ZrPtSi (F-43m), on the lattice of TiPtSi by GGA-PBE => lowest q = 0 optical phonon frequency ν_opt (minus sign if imaginary) 251.7 cm^-1
scandium(III) chloride, ultrathin sheet by HSE => computed Eg^dir 5.515 eV
cubic ZrNbF6 (Fm-3m), (111) plane strained biaxially by +0.5% by PW91 => mean density of states in a window of roughly ±0.2 eV centred on EF 1.064 states/eV per atom, total energy per atom referenced to zero strain 0.052 meV atom⁻¹, mean in-plane normal stress in the tension-positive convention 0.106 GPa
trigonal Ga4TeSe2S (P3m1), (0001) plane strained biaxially by -3.6% by PBE+D3(BJ) => total energy per atom referenced to zero strain 23.41 meV atom⁻¹, mean in-plane normal stress in the tension-positive convention -4.440 GPa
alpha-nickel monosulfide (P6_3/mmc), (0001) plane strained biaxially by +2% by GGA-PBEsol => out-of-plane strain ε⊥ for the (0001) orientation -1.739 %
Nb3MoO8 (Cmmm), -1% biaxial strain in the (100) plane by GGA-PBEsol => magnetization M 0.1 μB per atom
trigonal GeBi2Sb2Te7 (P3m1) by LDA (remark: doubtful: it includes the strain energy of another functional's geometry) => formation energy from the elements -0.1 eV/atom
tetragonal ordered Sn0.5Ge0.25Si0.25 (P-4m2), 1.5 GPa by GGA-PBEsol => lowest q = 0 optical phonon frequency ν_opt (minus sign if imaginary) 50.96 cm^-1